Computed values

AuScF4 in Cmmm by B3LYP => calculated smallest direct gap 3.038 eV
Si in C2/m, -0.8% biaxial strain in the (001) plane by r2SCANh => calculated smallest direct gap 1.256 eV [observed: unstrained Si (phase not stated): smallest direct gap 3.4 eV (4.2 K, at Γ point)]
ZrSiO4 in P-4m2, on the lattice of ZrTiO4 by GW (G0W0@PBEsol) => calculated smallest direct gap 2.155 eV
lanthanum aluminum tantalum oxide (La2AlTaO7) in Cmmm by r2SCAN meta-GGA => calculated smallest direct gap 1.268 eV
ordered ZnSe0.5S0.5 in P3m1, +2% uniaxial strain along [11-20] by HSE06 hybrid DFT => calculated smallest direct gap 2.640 eV
K2O6BrCl in Cm by DFT (PBEsol) => calculated smallest direct gap 3.779 eV
rutile TiO2 by HSEsol => calculated smallest direct gap 3.215 eV [observed: smallest direct gap 3.2 eV (rutile)]
ordered Mg0.5Cd0.5Te in P3m1 by r2SCAN meta-GGA => calculated smallest direct gap 1.780 eV
SrGaGeH in P3m1, -1% biaxial strain in the (10-10) plane by DFT (PBE) => calculated smallest direct gap 0.406 eV
ZrSiC2 in P3m1, -1% biaxial strain in the (0001) plane by HSE06 hybrid DFT => calculated smallest direct gap 1.254 eV
GaP in F-43m, on the lattice of InP by HSE06 hybrid DFT => calculated smallest direct gap 0.362 eV [observed: unstrained GaP (phase not stated): smallest direct gap 2.77 eV (4 K)]
LaLuO3 in R-3c by DFT-LDA => calculated smallest direct gap 3.802 eV [observed: LaLuO3 (perovskite, Pnma): optical gap 5.6 eV]
Sn2Ge2SeTe3 in Cm by HSE06@PBE => calculated smallest direct gap 0.719 eV
barium hafnium zirconium oxide (Ba2HfZrO6) in Fm-3m, on the lattice of Ba2ZrTiO6 by DFT (PBE) => calculated smallest direct gap 3.603 eV
anhydrite (CaSO4) in Cmcm by DFT (PBE) => calculated smallest direct gap 6.194 eV
NaHZnP2O7 in P-1 by HSE06@PBE => calculated smallest direct gap 6.505 eV